Simulation summary

[DFT (r2SCAN)] filled skutterudite BaRu4P12: NN P–P separation = 2.26 Å, Ru–P nearest-neighbor distance = 2.38 Å, Ba–P nearest-neighbor distance = 3.16 Å
[r2SCAN+rVV10] CNS2F5 [P-1]: hole effective mass along a direction 3° from [101] = 5.9 m_e, hole effective mass along a direction 31° from [10−1] = 12 m_e, hole mass 11° off the (010) normal = 20 m_e
[DFT (r2SCAN)] Ca2 Sc1 Se3 [Fddd, No. 70]: principal component of the electric field gradient at the scandium site = 0.24 ×10²¹ V/m², Sc-site field-gradient asymmetry parameter = 0.55, unsigned quadrupole coupling constant (QCC) of Sc = 1.28 MHz, highest pure quadrupole resonance frequency of scandium = 0.266 MHz
[r2SCAN + spin-orbit coupling] K8Pd3H8 [C2/m]: VB spin splitting = 0.00 meV, valence-band spin-splitting coefficient α = 0.00 eV Å, spin splitting ΔCB = 0.00 meV, CB spin-splitting coefficient α = 0.00 eV Å
[r2SCAN+U] NiGeIrO6 [P-31c]: calculated VBM–CBM gap = 0.33 eV
[DFT (r2SCAN)] Ir1 Mo1 Zr2 [P4/mmm, No. 123]: L* = 79, a* value = 0.00, yellowness (b*) = -1, metric chroma C*ab = 1
[DFT (r2SCAN)] Ca1 Cu1 Ga2 Ni1 [I-4m2, No. 119]: per-atom electron population of the occupied Ga(4p) states = 2.7, Ga 4p-band center vs. EF (occupied states) = -2.67 eV
[DFT (r2SCAN)] Ga2 Ni5 Zn1 [Cmmm, No. 65]: Ni 3d PDOS at EF (states/eV/Ni atom) = 0.32, Zn 3d PDOS at EF (states/eV/Zn atom) = 0.005, Ga 4s PDOS at EF (states/eV/Ga atom) = 0.068, Ga 4p PDOS at EF (states/eV/Ga atom) = 0.11
[DFT (r2SCAN)] B6 Ni3 Tm2 [Cmmm, No. 65]: absorption cross section per particle volume (C_abs/V) for a small sphere immersed in water, 400 to 700 nm = 18 μm²/μm³, absorption cross section per particle volume (C_abs/V) for a small sphere immersed in water, 700 to 1350 nm = 4.5 μm²/μm³
[DFT (r2SCAN)] Ag1 In1 Sc1 Zn1 [F-43m, No. 216]: 450 nm reflectance = 52 %, 550 nm reflectance = 55 %, 633 nm reflectance = 64 %, 650 nm reflectance = 66 %
[r2SCAN shifted to the HSE06 gap] La1 O4 Ta1 [Pbca, No. 61]: direct absorption onset at α = 1 μm⁻¹ = 4.93 eV, calculated absorption edge offset above Eg = 0.73 eV, direct absorption onset at α = 10 μm⁻¹ = 5.17 eV, absorption coefficient at 589 nm from direct transitions = 0.00 per μm, ideal PCE at 0.5 μm absorber thickness (direct transitions only) = 0.0 %
[DFT (r2SCAN)] Cu1 P1 Se2 Y4 [P2/m, No. 10]: per-atom electron population of the occupied Y(4d) states = 2.1, Y 4d-band center vs. EF (occupied states) = -2.77 eV, per-atom electron population of the occupied Cu(3d) states = 9.7, Cu 3d-band center vs. EF (occupied states) = -3.32 eV, per-atom electron population of the occupied P(3p) states = 4.0, P 3p-band center vs. EF (occupied states) = -3.08 eV
[r2SCAN+U] Ba2 Ni1 O4 [I4/mmm, No. 139]: unsigned quadrupole coupling constant (QCC) of Ni = 16.7 MHz, highest pure quadrupole resonance frequency of nickel = 8.37 MHz
[DFT (r2SCAN)] Al1 Si2 Zr2 [Immm, No. 71]: shear modulus of elasticity = 85.7 GPa, Young's modulus = 214 GPa, Poisson's ratio = 0.25, crystal density = 5.14 g/cm3, bulk modulus B = 139 GPa, A^U = 0.40
[DFT (r2SCAN)] Co4InAs3 [Imm2]: Co 3d PDOS at EF (states/eV/Co atom) = 0.56, In 5s PDOS at EF (states/eV/In atom) = 0.018, In 5p PDOS at EF (states/eV/In atom) = 0.090, As 4s PDOS at EF (states/eV/As atom) = 0.023, As 4p PDOS at EF (states/eV/As atom) = 0.13
[r2SCAN+U] Cs2UCl5F [Cm]: E_form = -2.50 eV per atom
[DFT (r2SCAN)] Ag2 S4 Si1 Zn1 [Pc, No. 7]: B/G ratio = 3.28, compressional wave velocity = 4.65 km s⁻¹, shear wave velocity = 2.17 km s⁻¹, mean acoustic wave velocity = 2.44 km s⁻¹, Debye temperature = 264 K, minimum lattice thermal conductivity = 0.66 W/m·K
[r2SCAN+rVV10] Se2 Te4 W3 [P3m1, No. 156]: in-plane (ab) electron effective mass = 0.31 m_e
[DFT (r2SCAN)] B4 Nb1 Sc1 [Immm, No. 71]: L* = 77, a* value = 1, yellowness (b*) = 2, metric chroma C*ab = 3
[hybrid DFT (HSE06)] Ag1 I4 In1 [I-4, No. 82]: calculated VBM–CBM gap = 2.82 eV
[GW (G₀W₀@r2SCAN)] Al4 O7 Zn1 [C2/c, No. 15]: calculated minimum direct energy gap = 7.24 eV, quasi-particle pole strength at the valence band top = 0.80, QP weight at the CBM = 0.86, calculated band gap including spin-orbit coupling = 7.24 eV, calculated smallest direct gap including spin–orbit coupling (SOC) = 7.24 eV
[r2SCAN+rVV10 shifted to the HSE06 gap] Br6 Na1 Rb2 Sc1 [I4/m, No. 87]: long-wavelength refractive index = 1.78, ε_inf = 3.15, n(589 nm) = 1.82, zero-frequency electronic birefringence Δn(0) = 0.001, birefringence at 589 nm = 0.000, Abbe coefficient = 26
[r2SCAN+rVV10] C40H28CuN2O6 [P-1, No. 2]: electron DOS effective mass = 12 m_e, conduction band effective density of states Nc at 300 K = 1e+21 cm⁻³, energy separation to the next conduction band of the same spin = 0.06 eV, exchange splitting between the conduction band minima of the two spin channels = 0.07 eV, valence band DOS mass = 8.0 m_e, effective density of states for holes at T = 300 K = 5.7e+20 cm⁻³
[DFT (r2SCAN)] Ba2 Cr1 N3 [P-1, No. 2]: shear modulus of elasticity = 35.5 GPa, Young's modulus = 93.1 GPa, Poisson's ratio = 0.31, crystal density = 5.68 g/cm3, bulk modulus B = 80.1 GPa, A^U = 0.90